Calculated properties

compound & case & functional & remark & log₁₀ of the net reaction rate per surface site (s⁻¹) at 150 °C, side reactions ignored & log₁₀ of the net reaction rate per surface site (s⁻¹) at 250 °C, side reactions ignored & log₁₀ of the net reaction rate per surface site (s⁻¹) at 350 °C, side reactions ignored \\
\hline
methylated amorphous SiO2 (a model of SiOCH), with 2.8 Si-CH3 and 1.4 OH per nm² & reaction O-H* + Ru(dmpd)2 → O-Ru(dmpd)* + Hdmpd (Ru(dmpd)2 = bis(2,4-dimethylpentadienyl)ruthenium) at a full inhibitor layer of acetic acid (bound by AcOH + OH* → C2H3O2* + H2O; 0.7 per nm²), 1.45 nm² cell, gas at 10 Pa & transition-state theory on rev-vdW-DF2//r2SCAN+rVV10 & not checked against measurements; a higher saddle may lie on the way; from a constrained structure, not a true saddle; one patch of a glass that a learned potential made; the slab may have a lower form; the true top may be higher; with estimated vibrations & -25.8 & -21.0 & -17.8 \\